First-principles data

interstitial H in amorphous Ga-Zn oxide (Ga:Zn = 2:1), 168-atom sample no. 7 / HISS + transition-state theory with r2SCAN prefactors (remark: a learned potential made the glass; the activation energy is too high, to judge by measurements) / log10 of the defect's diffusivity in cm²/s (at 100 °C, Fermi level at the conduction band minimum, with trapping at charge -1) -23.5 / log10 of the defect's diffusivity in cm²/s (at 200 °C, Fermi level at the conduction band minimum, with trapping at charge -1) -18.9 / log10 of the defect's diffusivity in cm²/s (at 300 °C, Fermi level at the conduction band minimum, with trapping at charge -1) -15.8 / log10 of the defect's diffusivity in cm²/s (at 400 °C, Fermi level at the conduction band minimum, with trapping at charge -1) -13.6
low-density amorphous InGaZnO$_4$ (5.24 g/cm³), Ga atom (bonded to 4 O; 2.71 Å from the defect) at interstitial H (charge -1; as a hydroxyl; nearest metals Ga at 2.5 Å, Ga at 2.7 Å, In at 2.7 Å, Ga at 3.3 Å and Zn at 3.3 Å) / LAK on r2SCAN geometries (remark: such values missed their lab check; a learned potential made the glass; metals trap two of the electrons, and in HSE06 such forms are almost never as stable as charge +1; includes a lasting rearrangement of the glass) / quadrupole coupling C_Q of ⁷¹Ga 6.9 MHz
vacuum-separated Hf$_{0.5}$Zr$_{0.5}$O$_2$ (111) slab containing 8 cation planes and constructed from the non-centrosymmetric orthorhombic structure (space group Pca2_1), polar axis c, Hf and Zr in alternate planes, in-plane lattice relaxed, with areas as cut, bare / r2SCAN+rVV10 (remark: not checked against measurements; the k-mesh can miss a band edge) / ionisation energy (polarization's positive face) 3.98 eV / ionisation energy (polarization's negative face) 7.27 eV / electron affinity (polarization's positive face) 2.48 eV / electron affinity (polarization's negative face) 5.77 eV / calculated band gap (counting any surface states) 1.50 eV
(110) surface of silicon with every outermost atom terminated by a single hydrogen atom, etch step H2O2(g) → H2O (near the surface, with no covalent bond to it) + O (on the site's own Si and its neighbour Si), with the surface's Si-Si parted (the first reaction of H2O2 near the Si-Si back bond of (*Si)(*SiH)2Si(OH)), in-plane cell area of 1.25 nm² / transition-state theory on rev-vdW-DF2//r2SCAN+rVV10 (remark: r2SCAN+rVV10 missed its lab check on barriers; another bond may react more easily) / log10 of the rate of crossing the barrier in s⁻¹ (from the gas at 1 Torr, per free site, 25 °C) -1.8 / log10 of the rate of crossing the barrier in s⁻¹ (from the gas at 1 Torr, per free site, 250 °C) -0.2 / log10 of the rate of crossing the barrier in s⁻¹ (from the gas at 1 Torr, per free site, 600 °C) 0.8 / log10 of the rate constant of crossing the barrier in s⁻¹ (from the adsorbed state, 25 °C) 3.3 / log10 of the rate constant of crossing the barrier in s⁻¹ (from the adsorbed state, 250 °C) 7.1 / log10 of the rate constant of crossing the barrier in s⁻¹ (from the adsorbed state, 600 °C) 9.2
gas-phase reaction Ca(OiPr)2 → CaH(OiPr) + Me2CO / r2SCAN-D4//ωB97M-V (remark: not checked against measurements; the saddle lies below the separated products) / activation enthalpy at 298 K (one step) 117.7 kJ/mol
first transition state in the aqueous cleavage of the Ge-F bond of [GeF4-F]⁻ by water, 3 further explicit waters, in pure water, associative path; at this point: Ge-O forms / B3LYP-D4/C-PCM / Ge-F distance (bond to the leaving group) 1.768 Å / magnitude of the imaginary frequency 56 cm-1 / Ge-O distance (forming bond) 3.286 Å / angle between the forming bond and the bond to the leaving group 67 degrees
Ni in fcc Rh at the Σ = 11 symmetric tilt boundary, GB plane (113), rotation axis [1-10], A = 0.84 nm² per solute / RPBE (remark: only its sign in r2SCAN was checked against measurements) / Rice-Wang change in the work of separation per solute atom (negative if embrittling) (solute at its most stable site on either fracture surface) -0.16 eV
gallium arsenide (F-43m, cubic), ordered alloy with C on 1 of 8 Ga sites, charge-neutral Ga$_7$CAs$_8$ cell with F-43m symmetry, under [111] uniaxial tensile stress, remaining stresses zero / r²SCAN (remark: the structure may change to another form before the highest stress; run without spin, though a magnetic state lies lower at the highest stress) / strain energy (at 22.5% tensile strain) 213.6 meV/atom
excess Bi atom dissolved in methylated organosilicate (SiCOH), one –CH3 per Si, charge q = -1, E$_F$ − E$_{VBM}$ = E$_g$/2, mean of the per-cell minimum-energy sites / DD-PBE0 on r2SCAN geometries (remark: not checked against measurements; the glass is a bond-switching model) / solution energy (against a free Bi atom) 2.55 eV
In in place of one Si atom 0.6 Å below the Ni-terminated δ-Ni2Si(100) surface, axes b < a < c, In relaxes off the site / rev-vdW-DF2 (remark: this method missed its lab check on pure metals; the clean slab may be magnetic; run without spin, though it may be magnetic) / substitution energy (In taken from gaseous InH3 minus 3/2 H2, Si returned to solid Si) -1.18 eV
IrAl (Pm-3m), randomly placed interstitial N atoms, 2.8 per 100 lattice sites, begun on the site that a DFT search chose / r2SCAN on PBEsol geometries (remark: the interstitials may not be on their most stable site; many interstitials left their starting site) / rough share of the projected density of states at the Fermi level (on Ir) 98 % / rough share of the projected density of states at the Fermi level (on Al) 1 % / rough share of the projected density of states at the Fermi level (on N) 1 %
ZrO$_2$ in the tetragonal P42/nmc phase with 12.5% cerium substitution on the cation sublattice, epitaxially strained to the (111) plane of the polar phase at 0% biaxial strain, in its own lowest-energy orientation, single Zr$_{28}$Ce$_4$O$_{64}$ SQS / LDA (remark: not checked against measurements) / calculated band gap (counting any defect levels) 2.39 eV